Computed values

Q: What does SevenNet-l3i5 (machine-learned potential) give for a P dopant on a N site (P_N) (site 3 of 5) in monoclinic Ga5AlN5As (Cm, No. 8) (1 in every 15 substituted)?
A: The ΔE_sub is 1.56 eV.

Task: estimate the DFT (r2SCAN) result for a (10-10)-oriented surface of hexagonal intermetallic Sc3RuGa2Al3 (P-62m, No. 189) (11.4 Å thin film).
Answer: calculated band-gap energy 0.00 eV

Task: estimate the EAM (force field) result for TaNi6Cu5 (P2/m).
Answer: Hill-averaged shear modulus GH 74.09 GPa, modulus of elasticity (Hill average) 192.8 GPa, Poisson's ratio (Hill) 0.301, polycrystalline longitudinal elastic wave velocity vl 5.061 km s⁻¹, speed of sound (shear waves, polycrystal) 2.702 km s⁻¹ and θD^el 396.9 K

Q: What does HSE12s give for cubic Sn2F3Cl (P2_13, No. 198)?
A: The calculated widest band gap in the vicinity of the Fermi level is 4.547 eV and the calculated ε(lowest unoccupied) − ε(highest occupied) is 4.547 eV.